Within r²SCAN+rVV10, SbNS [P2_1/c, no. 14] is found to have a zz component of the Sb electric-field-gradient tensor in its principal axis system of -31.1 ×10²¹ V/m², a Sb-site field-gradient asymmetry parameter of 0.64, a Sb quadrupolar coupling magnitude of 409 MHz, a highest ν_NQR(Sb) of 115 MHz, a zz component of the N electric-field-gradient tensor in its principal axis system of -11.4 ×10²¹ V/m² and a N-site field-gradient asymmetry parameter of 0.02. Within r²SCAN+U, Na2BaU2O7 (sodium barium uranium oxide) [I4/mmm, no. 139] is found to have a zz component of the Na electric-field-gradient tensor in its principal axis system of 1.53 ×10²¹ V/m², a Na-site field-gradient asymmetry parameter of 0.00, a Na quadrupolar coupling magnitude of 3.85 MHz, a highest ν_NQR(Na) of 1.92 MHz, a zz component of the Ba electric-field-gradient tensor in its principal axis system of -2.77 ×10²¹ V/m² and a Ba-site field-gradient asymmetry parameter of 0.00. Within r²SCAN+U, Ba3CuPtO6 [C2/c] is found to have a zz component of the Cu electric-field-gradient tensor in its principal axis system of -8.65 ×10²¹ V/m², a Cu-site field-gradient asymmetry parameter of 0.37, a Cu quadrupolar coupling magnitude of 46.0 MHz and a highest ν_NQR(Cu) of 23.5 MHz. Within r2SCAN, InSn2S3 [Immm] is found to have a zz component of the In electric-field-gradient tensor in its principal axis system of -0.21 ×10²¹ V/m², an In-site field-gradient asymmetry parameter of 0.19, an In quadrupolar coupling magnitude of 3.91 MHz and a highest ν_NQR(In) of 0.649 MHz. Within r2SCAN, Sc6SnSi2Se3 [C2/m, no. 12] is found to have a zz component of the Sn electric-field-gradient tensor in its principal axis system of 9.27 ×10²¹ V/m², a Sn-site field-gradient asymmetry parameter of 0.92, a zz component of the Si electric-field-gradient tensor in its principal axis system of -0.70 ×10²¹ V/m² and a Si-site field-gradient asymmetry parameter of 0.45. Within r2SCAN, the Y-Pt-Au-Ga compound Y2Pt3AuGa4 [P-4m2, no. 115] is found to have a zz component of the Y electric-field-gradient tensor in its principal axis system of 4.63 ×10²¹ V/m² and an Y-site field-gradient asymmetry parameter of 0.15. Within r²SCAN+rVV10, Cr3MoSe8 (chromium molybdenum selenide) [Pm, no. 6] is found to have a zz component of the Mo electric-field-gradient tensor in its principal axis system of -8.88 ×10²¹ V/m², a Mo-site field-gradient asymmetry parameter of 0.47, a Mo quadrupolar coupling magnitude of 4.72 MHz and a highest ν_NQR(Mo) of 1.36 MHz. Within r2SCAN, the Sc-Ag-Al compound Sc2AgAl2 [P4/mbm, no. 127] is found to have a zz component of the Sc electric-field-gradient tensor in its principal axis system of -2.94 ×10²¹ V/m², a Sc-site field-gradient asymmetry parameter of 0.27, a Sc quadrupolar coupling magnitude of 15.7 MHz, a highest ν_NQR(Sc) of 3.33 MHz, a zz component of the Ag electric-field-gradient tensor in its principal axis system of 2.88 ×10²¹ V/m² and an Ag-site field-gradient asymmetry parameter of 0.00. Cs2PdF6 (cesium palladium fluoride) [Fm-3m, no. 225] was studied in r2SCAN, where its zz component of the Cs electric-field-gradient tensor in its principal axis system equals 0.00 ×10²¹ V/m², its zz component of the Pd electric-field-gradient tensor in its principal axis system equals 0.00 ×10²¹ V/m², its zz component of the F electric-field-gradient tensor in its principal axis system equals 21.2 ×10²¹ V/m² and its F-site field-gradient asymmetry parameter equals 0.00. the Ca-Mg-Ag compound CaMg4Ag5 [P4/mmm, no. 123] was studied in r2SCAN, where its zz component of the Ca electric-field-gradient tensor in its principal axis system equals -1.50 ×10²¹ V/m², its Ca-site field-gradient asymmetry parameter equals 0.00, its Ca quadrupolar coupling magnitude equals 1.48 MHz and its highest ν_NQR(Ca) equals 0.317 MHz. Co3CdN (cobalt cadmium nitride) [Pm-3m, no. 221] was studied in r2SCAN, where its zz component of the Co electric-field-gradient tensor in its principal axis system equals 1.17 ×10²¹ V/m², its Co-site field-gradient asymmetry parameter equals 0.00, its Co quadrupolar coupling magnitude equals 11.9 MHz, its highest ν_NQR(Co) equals 2.55 MHz, its zz component of the Cd electric-field-gradient tensor in its principal axis system equals 0.00 ×10²¹ V/m² and its zz component of the N electric-field-gradient tensor in its principal axis system equals 0.00 ×10²¹ V/m². SrLaAu2 [P4/mmm] was studied in r2SCAN, where its zz component of the Sr electric-field-gradient tensor in its principal axis system equals 1.06 ×10²¹ V/m², its Sr-site field-gradient asymmetry parameter equals 0.00, its Sr quadrupolar coupling magnitude equals 7.78 MHz and its highest ν_NQR(Sr) equals 1.30 MHz. the Y-Th-Ru compound Y2ThRu3 [P-3m1, no. 164] was studied in r2SCAN, where its zz component of the Y electric-field-gradient tensor in its principal axis system equals -0.21 ×10²¹ V/m², its Y-site field-gradient asymmetry parameter equals 0.00, its zz component of the Th electric-field-gradient tensor in its principal axis system equals -2.97 ×10²¹ V/m², its Th-site field-gradient asymmetry parameter equals 0.00, its Th quadrupolar coupling magnitude equals 223 MHz and its highest ν_NQR(Th) equals 67.0 MHz. Ag3ThBr2Cl6 [C2/m] was studied in r²SCAN+rVV10, where its zz component of the Th electric-field-gradient tensor in its principal axis system equals 11.4 ×10²¹ V/m², its Th-site field-gradient asymmetry parameter equals 0.23, its Th quadrupolar coupling magnitude equals 855 MHz, its highest ν_NQR(Th) equals 254 MHz, its zz component of the Br electric-field-gradient tensor in its principal axis system equals -31.4 ×10²¹ V/m² and its Br-site field-gradient asymmetry parameter equals 0.84. Within r²SCAN+rVV10, La3SbTe2 [Immm, no. 71] is found to have a zz component of the Sb electric-field-gradient tensor in its principal axis system of 2.67 ×10²¹ V/m², a Sb-site field-gradient asymmetry parameter of 0.55, a Sb quadrupolar coupling magnitude of 35.0 MHz, a highest ν_NQR(Sb) of 9.98 MHz, a zz component of the Te electric-field-gradient tensor in its principal axis system of -1.42 ×10²¹ V/m² and a Te-site field-gradient asymmetry parameter of 0.41. Within r2SCAN, Zr2Co3Ge4 (zirconium cobalt germanide) [Cmce, no. 64] is found to have a zz component of the Zr electric-field-gradient tensor in its principal axis system of -5.68 ×10²¹ V/m², a Zr-site field-gradient asymmetry parameter of 0.58, a Zr quadrupolar coupling magnitude of 24.2 MHz and a highest ν_NQR(Zr) of 6.86 MHz. Within r2SCAN, the Ca-Ag-Zn compound CaAgZn5 [Pnma, no. 62] is found to have a zz component of the Ca electric-field-gradient tensor in its principal axis system of 0.65 ×10²¹ V/m², a Ca-site field-gradient asymmetry parameter of 0.40, a Ca quadrupolar coupling magnitude of 0.639 MHz, a highest ν_NQR(Ca) of 0.135 MHz, a zz component of the Ag electric-field-gradient tensor in its principal axis system of -3.16 ×10²¹ V/m² and an Ag-site field-gradient asymmetry parameter of 0.60. Within r2SCAN, the Sc-Zr-Ir compound Sc2Zr2Ir3 [R-3m, no. 166] is found to have a zz component of the Sc electric-field-gradient tensor in its principal axis system of -3.92 ×10²¹ V/m², a Sc-site field-gradient asymmetry parameter of 0.00, a Sc quadrupolar coupling magnitude of 20.8 MHz, a highest ν_NQR(Sc) of 4.46 MHz, a zz component of the Zr electric-field-gradient tensor in its principal axis system of 7.02 ×10²¹ V/m² and a Zr-site field-gradient asymmetry parameter of 0.00. Yb2Ni21B6 [Fm-3m] was studied in r2SCAN, where its zz component of the Yb electric-field-gradient tensor in its principal axis system equals 0.00 ×10²¹ V/m², its zz component of the B electric-field-gradient tensor in its principal axis system equals 0.20 ×10²¹ V/m², its B-site field-gradient asymmetry parameter equals 0.00, its B quadrupolar coupling magnitude equals 0.200 MHz and its highest ν_NQR(B) equals 0.100 MHz. Within r2SCAN, MgHf2ZrN [P4/mmm] is found to have a zz component of the Mg electric-field-gradient tensor in its principal axis system of 0.20 ×10²¹ V/m², a Mg-site field-gradient asymmetry parameter of 0.00, a Mg quadrupolar coupling magnitude of 0.971 MHz, a highest ν_NQR(Mg) of 0.291 MHz, a zz component of the Hf electric-field-gradient tensor in its principal axis system of -38.6 ×10²¹ V/m² and a Hf-site field-gradient asymmetry parameter of 0.12. Within r2SCAN, Ti3NbSb [P-1] is found to have a zz component of the Sb electric-field-gradient tensor in its principal axis system of 3.12 ×10²¹ V/m², a Sb-site field-gradient asymmetry parameter of 0.28, a Sb quadrupolar coupling magnitude of 40.9 MHz and a highest ν_NQR(Sb) of 12.1 MHz. Within r2SCAN, HfMnGe [I4/mmm] is found to have a zz component of the Hf electric-field-gradient tensor in its principal axis system of -7.29 ×10²¹ V/m², a Hf-site field-gradient asymmetry parameter of 0.00, a Hf quadrupolar coupling magnitude of 594 MHz, a highest ν_NQR(Hf) of 127 MHz, a zz component of the Mn electric-field-gradient tensor in its principal axis system of -1.30 ×10²¹ V/m² and a Mn-site field-gradient asymmetry parameter of 0.56. Within r2SCAN, the Sc-Ag-Zn compound Sc3AgZn8 [R3m, no. 160] is found to have a zz component of the Ag electric-field-gradient tensor in its principal axis system of 0.21 ×10²¹ V/m² and an Ag-site field-gradient asymmetry parameter of 0.00. Ti3AsN2 [P6_3/mmc, no. 194] was studied in r2SCAN, where its zz component of the As electric-field-gradient tensor in its principal axis system equals -9.38 ×10²¹ V/m², its As-site field-gradient asymmetry parameter equals 0.00, its As quadrupolar coupling magnitude equals 70.6 MHz, its highest ν_NQR(As) equals 35.3 MHz and its zz component of the N electric-field-gradient tensor in its principal axis system equals 0.00 ×10²¹ V/m².